{"formula": "Ce-substituted rutile GeO2 (P42/mnm) ([Ce] = 1.5×10²¹ cm⁻³, 4.17% of Ge sites)", "case": "neutral dopants in periodic images, cell of undoped host at r2SCAN, D2h, no SOC", "xc": "HSE06 on r2SCAN geometries", "remark": "this method missed its lab check; another form is close in energy, and other methods may prefer it", "computed bandgap shift upon doping, measured between the host-like band edges [eV]": 0.260}
{"formula": "R3m γ-InSe with 3.12% Si_In (Si concentration 5.3×10²⁰ cm⁻³)", "case": "bulk vdW solid, neutral dopant array, site coordinated by 3 Se plus 1 In in the upper half of the layer (z), undoped-host lattice parameters from r2SCAN+rVV10, site point group 3m, SOC off", "xc": "LAK on r2SCAN+rVV10 geometries", "remark": "the same calculation in HSE06 missed its lab check; another form is close in energy, and other methods may prefer it", "computed bandgap shift upon doping, measured between the host-like band edges [eV]": -0.055}
{"formula": "Mn-doped 3C-SiC (F-43m) with 3.12% of the C sites substituted (1.5×10²¹ cm⁻³)", "case": "periodic neutral doping, host r2SCAN lattice, single mirror plane at the site, without spin-orbit coupling", "xc": "HSE06 on r2SCAN geometries", "remark": "not checked against measurements; another form is close in energy, and other methods may prefer it; other states lie between the host-like edges", "computed bandgap shift upon doping, measured between the host-like band edges [eV]": 0.432, "computed HOMO–LUMO gap of the doped supercell over the sampled k-points [eV]": 0.589}
{"formula": "InAlP2:Be (P-4m2, 12.5% of Al sites, [Be] = 1.4×10²¹ cm⁻³)", "case": "ordered-alloy model without spin-orbit coupling, periodic arrangement of neutral dopant atoms, undoped bulk r2SCAN cell dimensions", "xc": "HSE06 on r2SCAN geometries", "remark": "this method missed its lab check", "computed bandgap shift upon doping, measured between the host-like band edges [eV]": -0.055}
{"formula": "GaN (space group P6_3mc) doped with 6.1×10²⁰ cm⁻³ of In replacing 1.39% of the Ga atoms", "case": "neutral dopants on a regular lattice, r2SCAN cell of the dopant-free crystal, SOC off", "xc": "TASK on r2SCAN geometries", "remark": "the same calculation in HSE06 missed its lab check", "computed bandgap shift upon doping, measured between the host-like band edges [eV]": -0.027}
{"formula": "anatase TiO2 (I41/amd) doped with Sb on 6.25% of the Ti sites (1.8×10²¹ cm⁻³)", "case": "neutral dopants on a regular lattice, r2SCAN cell of the dopant-free crystal, SOC off", "xc": "r²SCAN", "remark": "the same calculation in HSE06 missed its lab check", "computed bandgap shift upon doping, measured between the host-like band edges [eV]": 0.228}
{"formula": "Ge-doped InGaZnO4 (R3m, 4% of Zn sites, 4.9×10²⁰ cm⁻³)", "case": "Ga and Zn on separate crystal planes, periodically arranged neutral dopants, cell fixed to the undoped r2SCAN one, spin-orbit interaction omitted", "xc": "LAK on r2SCAN geometries", "remark": "the same calculation in HSE06 missed its lab check", "computed bandgap shift upon doping, measured between the host-like band edges [eV]": -0.045}
{"formula": "Si-doped BAs (F-43m, 6.25% of As sites substituted, 2.3×10²¹ cm⁻³)", "case": "neutral dopants on a regular lattice, r2SCAN cell of the dopant-free crystal, SOC off", "xc": "r²SCAN", "remark": "the same calculation in HSE06 missed its lab check", "computed bandgap shift upon doping, measured between the host-like band edges [eV]": -0.073}
{"formula": "F-43m ZnTe host with iodine incorporated at 1.56% of the tellurium lattice positions (2.8×10²⁰ cm⁻³)", "case": "periodic impurity array (q = 0), undoped r2SCAN+rVV10 latt. params., w/o SOC", "xc": "TASK on r2SCAN geometries", "remark": "the same calculation in HSE06 missed its lab check", "computed bandgap shift upon doping, measured between the host-like band edges [eV]": -0.020}
{"formula": "2H-MoS2 (P63/mmc) with Cl on 1.56% of the S sites (5.8×10²⁰ cm⁻³)", "case": "bulk layered crystal, periodic array of neutral dopants, at the undoped r2SCAN+rVV10 lattice, site symmetry m, no spin-orbit coupling", "xc": "r2SCAN on r2SCAN+rVV10 geometries", "remark": "not checked against measurements; another form is close in energy, and other methods may prefer it; other states lie between the host-like edges", "computed bandgap shift upon doping, measured between the host-like band edges [eV]": -0.006}
{"formula": "phosphorus-doped In2O3 (Ia-3) containing 9.5×10²⁰ cm⁻³ of substitutional P_In (3.12% of that sublattice)", "case": "periodic supercell, dopant charge state q = 0, site next to 6 O, undoped r2SCAN cell parameters, site point group 2, SOC not included", "xc": "r²SCAN", "remark": "the same calculation in HSE06 missed its lab check", "computed bandgap shift upon doping, measured between the host-like band edges [eV]": -0.070}
{"formula": "Si-doped BAs (F-43m, 6.25% of B sites substituted, 2.3×10²¹ cm⁻³)", "case": "neutral dopants on a regular lattice, r2SCAN cell of the dopant-free crystal, SOC off", "xc": "TASK on r2SCAN geometries", "remark": "the same calculation in HSE06 missed its lab check", "computed bandgap shift upon doping, measured between the host-like band edges [eV]": -0.130}
{"formula": "2H-MoTe2 (P63/mmc) with Se on 6.25% of the Te sites (1.6×10²¹ cm⁻³)", "case": "bulk layered crystal, periodic array of neutral dopants, at the undoped r2SCAN+rVV10 lattice, no spin-orbit coupling", "xc": "LAK on r2SCAN+rVV10 geometries", "remark": "the same calculation in HSE06 missed its lab check", "computed bandgap shift upon doping, measured between the host-like band edges [eV]": -0.015}
{"formula": "β-Ga2O3 (C2/m) with Ta on 8.33% of the Ga sites (3.2×10²¹ cm⁻³)", "case": "periodic array of neutral dopants, site beside 6 O, at the undoped r2SCAN lattice, site symmetry m, no spin-orbit coupling", "xc": "LAK on r2SCAN geometries", "remark": "the same calculation in HSE06 missed its lab check; dopant states pin the Fermi level, so the carrier count is an estimate", "computed bandgap shift upon doping, measured between the host-like band edges [eV]": 0.192}
{"formula": "GaP (F-43m) with C on 3.12% of the P sites (7.7×10²⁰ cm⁻³)", "case": "periodic array of neutral dopants, at the undoped r2SCAN lattice, no spin-orbit coupling", "xc": "HSE06 on r2SCAN geometries", "remark": "this method missed its lab check", "computed bandgap shift upon doping, measured between the host-like band edges [eV]": -0.022}
{"formula": "MgZnO2 (Pmc21) with Si on 6.25% of the Mg sites (1.3×10²¹ cm⁻³)", "case": "ordered alloy, periodic array of neutral dopants, at the undoped r2SCAN lattice, no spin-orbit coupling", "xc": "TASK on r2SCAN geometries", "remark": "the same calculation in HSE06 missed its lab check", "computed bandgap shift upon doping, measured between the host-like band edges [eV]": -0.255}
{"formula": "AlSb (F-43m) with C on 6.25% of the Al sites (1.1×10²¹ cm⁻³)", "case": "periodic array of neutral dopants, at the undoped r2SCAN+rVV10 lattice, no spin-orbit coupling", "xc": "TASK on r2SCAN geometries", "remark": "not checked against measurements", "computed bandgap shift upon doping, measured between the host-like band edges [eV]": -0.082}
{"formula": "BAs (F-43m) with Cd on 3.12% of the B sites (1.1×10²¹ cm⁻³)", "case": "periodic array of neutral dopants, at the undoped r2SCAN lattice, no spin-orbit coupling", "xc": "TASK on r2SCAN geometries", "remark": "the same calculation in HSE06 missed its lab check", "computed bandgap shift upon doping, measured between the host-like band edges [eV]": -0.297}
{"formula": "Ga-doped InP (F-43m, 6.25% of In sites substituted, 1.2×10²¹ cm⁻³)", "case": "periodic impurity array (q = 0), undoped r2SCAN+rVV10 latt. params., w/o SOC", "xc": "LAK on r2SCAN geometries", "remark": "the same calculation in HSE06 missed its lab check", "computed bandgap shift upon doping, measured between the host-like band edges [eV]": -0.047}
{"formula": "BAs (F-43m) with Se on 6.25% of the As sites (2.3×10²¹ cm⁻³)", "case": "periodic array of neutral dopants, at the undoped r2SCAN lattice, no spin-orbit coupling", "xc": "HSE06 on r2SCAN geometries", "remark": "this method missed its lab check", "computed bandgap shift upon doping, measured between the host-like band edges [eV]": -0.057}
{"formula": "Bi-substituted diamond (Fd-3m, Bi/(Bi+C) = 0.781%, Bi content 1.4×10²¹ cm⁻³)", "case": "neutral dopants on a regular lattice, r2SCAN cell of the dopant-free crystal, SOC off", "xc": "TASK on r2SCAN geometries", "remark": "not checked against measurements; its carriers are neither clearly free nor bound", "computed bandgap shift upon doping, measured between the host-like band edges [eV]": -0.289}
{"formula": "GaSb (F-43m) with Al on 3.12% of the Ga sites (5.5×10²⁰ cm⁻³)", "case": "periodic array of neutral dopants, at the undoped r2SCAN+rVV10 lattice, no spin-orbit coupling", "xc": "r²SCAN", "remark": "the same calculation in HSE06 missed its lab check", "computed bandgap shift upon doping, measured between the host-like band edges [eV]": 0.047}